The (10-10) facet of Ga1 N1 was studied in the study of adsorption in HSE06+D4 (starting from r2SCAN's structures), where its adsorption energy of H by HSE06+D4 equals -0.67 eV.
Within the study of adsorption in HSE06+D4 (starting from r2SCAN's structures), the (0001) facet of Nb4 S8 Zn1 (space group P6_3/mmc, hexagonal) is found to have an adsorption energy of H by HSE06+D4 of -0.42 eV.
Within the study of adsorption in HSE06+D4 (starting from r2SCAN's structures), the (11-20) surface of PtIn (space group P63/mmc) is found to have an adsorption energy of H by HSE06+D4 of -0.60 eV, an adsorption energy of S by HSE06+D4 of -0.81 eV and an adsorption energy of H less that of S by HSE06+D4 of 0.21 eV.
The (111) facet of cubic TiAl3 was studied in the study of adsorption in HSE06+D4 (starting from r2SCAN's structures), where its adsorption energy of H by HSE06+D4 equals -0.29 eV, its adsorption energy of N by HSE06+D4 equals -1.28 eV and its adsorption energy of H less that of N by HSE06+D4 equals 0.99 eV.
Within the study of adsorption in HSE06+D4 (starting from r2SCAN's structures), the (001) surface of LiCuZn4 (space group Amm2) is found to have an adsorption energy of H by HSE06+D4 of -0.28 eV, an adsorption energy of CO by HSE06+D4 of -0.72 eV and an adsorption energy of H less that of CO by HSE06+D4 of 0.44 eV.
Within the study of adsorption in HSE06+D4 (starting from r2SCAN+rVV10's structures), the (001) surface of NbVO5 (space group P4/n) (slab: large) is found to have an adsorption energy of H by HSE06+D4 of -0.60 eV.
The (11-22) facet of C8 Hf3 Nb6 (space group P-31m, trigonal) was studied in the study of adsorption in HSE06+D4 (starting from r2SCAN's structures), where its adsorption energy of H by HSE06+D4 equals -0.82 eV, its adsorption energy of N by HSE06+D4 equals -1.95 eV and its adsorption energy of H less that of N by HSE06+D4 equals 1.13 eV.
The (111) facet of Cu was studied in the study of adsorption in HSE06+D4 (starting from r2SCAN's structures), where its adsorption energy of H by HSE06+D4 equals -0.34 eV, its adsorption energy of CO by HSE06+D4 equals -0.87 eV and its adsorption energy of H less that of CO by HSE06+D4 equals 0.53 eV.